Computed values

Q: What does vdW-DF-cx give for WMoAl10 in No. 149?
A: The average DOS within approximately ±0.4 eV of the Fermi level is 0.194 states/eV per atom.

Task: estimate the RPBE result for LiCuZr4S8 in No. 119.
Answer: average DOS within approximately ±0.4 eV of the Fermi level 0.383 states/eV per atom

Task: estimate the rev-vdW-DF2 result for Al substituting for Si in fluorite-type CoSi2 in Fm-3m (1 in 16).
Answer: average DOS within approximately ±0.4 eV of the Fermi level 0.391 states/eV per atom

Task: estimate the r²SCAN+rVV10 result for Pd_Co in Fe3Co in No. 123 (25% Pd).
Answer: average DOS within approximately ±0.4 eV of the Fermi level 0.468 states/eV per atom, spin polarization near the Fermi level -45.54 %, net magnetic moment of the simulation cell (spin only) 39.05 Bohr magnetons and largest local spin magnetic moment μ_spin 2.915 Bohr magnetons

Q: What does DFT-LDA give for P_Se (next to 3 Ti) in a sheet of TaTi2Se6 (5.56% P)?
A: The average DOS within approximately ±0.4 eV of the Fermi level is 0.428 states/eV per atom.

Q: What does GGA-PBE give for Cl_Te in PtSTe in No. 156 (1 in 9) (remark: doubtful: it relaxed to a cell whose proportions differ from the given one's by over 8%)?
A: The average DOS within approximately ±0.4 eV of the Fermi level is 0.314 states/eV per atom.

Q: What does PW91 give for neutral V_N in ScTiN2 in No. 166 (28-atom cell)?
A: The average DOS within approximately ±0.4 eV of the Fermi level is 0.304 states/eV per atom.

Task: estimate the vdW-DF2 result for Cl_N in HfWN2 in No. 187 (1 in 18).
Answer: average DOS within approximately ±0.4 eV of the Fermi level 0.404 states/eV per atom

Q: What does PBE+D3(BJ) give for Al3Ge in No. 194?
A: The average DOS within approximately ±0.4 eV of the Fermi level is 0.438 states/eV per atom.

Task: estimate the GGA-PBE result for Sn_Ga in SrGaAl2Si in No. 164 (1 in 8).
Answer: average DOS within approximately ±0.4 eV of the Fermi level 0.318 states/eV per atom

Q: What does GGA-PBEsol give for Sc_Hf (site 3 of 3) in Hf5Co4Ni in No. 123 (20% Sc) (remark: doubtful)?
A: The average DOS within approximately ±0.4 eV of the Fermi level is 0.920 states/eV per atom, the net magnetic moment of the simulation cell (spin only) is 0.000 Bohr magnetons and the largest local spin magnetic moment μ_spin is 0.000 Bohr magnetons.

Q: What does LAK give for IrAl in No. 166 (remark: doubtful)?
A: The average DOS within approximately ±0.4 eV of the Fermi level is 0.217 states/eV per atom.

Q: What does GGA-PBE give for Na_Hf in HfNb2CN2 in No. 164 (1 in 4)?
A: The average DOS within approximately ±0.4 eV of the Fermi level is 0.277 states/eV per atom.

Q: What does GGA-PBE give for Ca_La (next to 8 La, 2 Pb and 2 Sn) in La6PbSn in No. 123 (16.7% Ca)?
A: The average DOS within approximately ±0.4 eV of the Fermi level is 1.209 states/eV per atom.

Q: What does PW91 give for As_C (site 5 of 7) in Si8C7Ge in No. 6 (14.3% As)?
A: The average DOS within approximately ±0.4 eV of the Fermi level is 0.103 states/eV per atom.

Q: What does GGA-PBE give for a two-dimensional crystal of Ta2VS6?
A: The average DOS within approximately ±0.4 eV of the Fermi level is 0.577 states/eV per atom, the spin polarization near the Fermi level is -6.11 % and the largest local spin magnetic moment μ_spin is 0.672 Bohr magnetons.

Q: What does DFT-LDA give for Ga_Si (site 2 of 4) in Si6C5Ge in No. 25 (16.7% Ga)?
A: The average DOS within approximately ±0.4 eV of the Fermi level is 0.204 states/eV per atom.

Task: estimate the revTPSS result for Hf_Zr in ZrTa4C5 in No. 166 (1 in 4) (remark: doubtful).
Answer: average DOS within approximately ±0.4 eV of the Fermi level 0.270 states/eV per atom

Task: estimate the GGA-PBEsol result for neutral V_Ti in BeTiB in No. 187 (24-atom cell).
Answer: average DOS within approximately ±0.4 eV of the Fermi level 0.482 states/eV per atom

Q: What does GGA-PBEsol give for Mg14AgSb in No. 187?
A: The average DOS within approximately ±0.4 eV of the Fermi level is 0.413 states/eV per atom.

Q: What does DFT-LDA give for Cl_Se (site 6 of 7) in Ta2W2Se7Te in No. 1 (1 in 14) (remark: doubtful)?
A: The average DOS within approximately ±0.4 eV of the Fermi level is 0.403 states/eV per atom.

Q: What does DFT-LDA give for NiTi2 in No. 225?
A: The average DOS within approximately ±0.4 eV of the Fermi level is 1.568 states/eV per atom.

Task: estimate the GGA-PBEsol result for Pd3PtAl3Ge in No. 146.
Answer: average DOS within approximately ±0.4 eV of the Fermi level 0.224 states/eV per atom and enthalpy of mixing ΔH_mix from the R3 end members Pd4Al3Ge and Pt4Al3Ge -16.03 meV per atom

Task: estimate the GGA-PBEsol result for CaPb3 in No. 221 (remark: doubtful).
Answer: average DOS within approximately ±0.4 eV of the Fermi level 0.480 states/eV per atom, Drude plasma energy ħω_p averaged over directions 4.496 eV and product of resistivity and electron mean free path, averaged over directions 22.55 10⁻¹⁶ Ω m²